Simulation summary

At the r2SCAN+D3(BJ) level, a sheet of ZrSnSe4 in Pmn21, no. 31 (2 monolayers) shows an average nearest-neighbor distance of 2.688 Å, a z_max − z_min of the atomic positions of 9.431 Å and a mean layer spacing of 6.272 Å.